First-principles data

[GGA-PBEsol] TiPd2Au4 (C2/m, monoclinic): lowest q = 0 optical phonon frequency ν_opt (minus sign if imaginary) = 78.18 cm^-1
[PET-MAD-S 1.6 (machine-learned potential)] La6PS5 (C2/m, monoclinic): lowest q = 0 optical phonon frequency ν_opt (minus sign if imaginary) = 95.88 cm^-1